Computed values

We ran HSE06 on electron transport in terbium nitride (TbN) (Fm-3m) and found that its thermoelectric power at 300 K and a carrier density of 1e+18 cm⁻³ is -422 μV K⁻¹, its thermoelectric power at 300 K and a carrier density of 1e+19 cm⁻³ is -230 μV K⁻¹ and its thermoelectric power at 300 K and a carrier density of 1e+20 cm⁻³ is -79 μV K⁻¹.